Calculated properties

Q: What does rev-vdW-DF2 give for an adsorbed F monomer on the clean (001) surface of beta-Mo2N?
A: The minimum adatom–Mo distance at the TS of the lowest-barrier hop is 2.06 Å, the perpendicular height at the transition state for the most favourable hop, referenced to the clean surface's highest atom is 1.40 Å, the Bader partial charge at the lowest-barrier hop's transition state is -0.71 e and the size of the adatom's Hirshfeld spin moment at the activated state of the easiest hop is 0.00 μ_B.

Q: What does HSE06 on r2SCAN geometries give for an O atom (neighbours Zn at 1.90 Å (which has 4 O), Zn at 1.94 Å (4 O), Zn at 1.99 Å (4 O), Zn at 2.27 Å (4 O); 2.21 Å from the defect) at an O vacancy (charge +1; the missing O was bonded to 1 Ga and 3 Zn; nearest metals Zn at 1.7 Å, Zn at 2.0 Å, Zn at 2.6 Å, Ga at 2.7 Å and Ga at 3.4 Å) in non-crystalline In–Ga–Zn oxide with [In]:[Ga]:[Zn] = 1:3:6 (remark: not checked against measurements; a learned potential made the glass; this form is never the stable one in HSE06)?
A: The ¹⁷O Fermi contact term is -70.7 MHz, the ¹⁷O hyperfine coupling Axx (smallest-magnitude principal value) is -62.9 MHz, the oxygen-17 principal hyperfine parameter A of intermediate magnitude is -63.3 MHz and the largest-magnitude principal value of the ¹⁷O hyperfine tensor is -86.0 MHz.

Q: What does transition-state theory on rev-vdW-DF2//r2SCAN+rVV10 give for dichlorobis(cyclopentadienyl)hafnium adsorbed on non-crystalline SiO2 with 4.1 surface OH groups per square nanometer (1.45 nm² cell, gas at 10 Pa) (remark: not checked against measurements; one patch of a glass that a learned potential made; the reference surface relaxed to a lower form; the slab has a lower form)?
A: The log10(equilibrium coverage) of the molecularly adsorbed species at 250 °C, as a fraction of sites and with reactions neglected is -3.6.

Task: estimate the DFT (r2SCAN) result for Au diffusion by exchange with a vacancy in Ti2N (dititanium nitride) (#136) (on Ti's site, paired with a vacancy of Ti).
Answer: Au magnetic moment at the saddle point 0.0 μ_B, transition-state relaxation volume 3.1 Å3, d_min(Au-N) at the TS 2.39 Å and d_min(Au-Ti) at the TS 2.64 Å

Task: estimate the LAK on r2SCAN geometries result for an O atom (neighbours In at 2.06 Å (which has 5 O), In at 2.11 Å (5 O), In at 2.11 Å (6 O); 2.98 Å from the defect) at an O vacancy holding one H (charge +1; as H on metal; the missing O was bonded to 4 In; nearest metals In at 2.1 Å, In at 2.2 Å, In at 2.3 Å, In at 2.6 Å and In at 3.5 Å) in non-crystalline In–Ga–Zn oxide with [In]:[Ga]:[Zn] = 10:1:1 (remark: such values missed their lab check; a learned potential made the glass).
Answer: C_Q (e²qQ/h) of ¹⁷O 5.08 MHz and ηQ 0.67

Task: estimate the r2SCAN+rVV10 result for non-polar orthorhombic (Pbcn) HfO2 with Al on 6.25% of the cation sites and F on 3.12% of the anion sites (stress-free, one quasi-random Hf30Al2O62F2 cell).
Answer: mean Bader net atomic charge on aluminum 2.61 e, mean Bader net atomic charge on hafnium 2.74 e, mean Bader net atomic charge on oxygen -1.38 e and mean Bader net atomic charge on fluorine -0.86 e

Q: What does one-shot HSE06 on r2SCAN+rVV10 orbitals and geometries give for a Pca2_1 HfO2 (110) slab in vacuum (10 cation layers) (polar axis c, bare) (remark: not checked against measurements; the k-mesh can miss a band edge)?
A: The energy from the valence band maximum to the vacuum level (average of both surfaces) is 6.60 eV, the mean electron affinity of the two faces is 1.38 eV and the computed energy band gap (counting any surface states) is 5.22 eV.

Q: What does HISS give for O_i defect in amorphous Ga-Zn oxide, cation ratio Ga:Zn = 5:1 (at a site where it rests at charge 0 as a peroxide ion, with O bonded to Ga at 1.90 Å, Ga at 2.23 Å, Zn at 2.36 Å, and O bonded to Ga at 1.96 Å, Ga at 2.08 Å) (remark: a learned potential made the glass; not checked against measurements, and a related check on crystals missed; one site in one model)?
A: The transition level ε(0/−2) measured down from the CBM is 2.27 eV and the transition level ε(0/−2) measured from the VBM is 2.37 eV.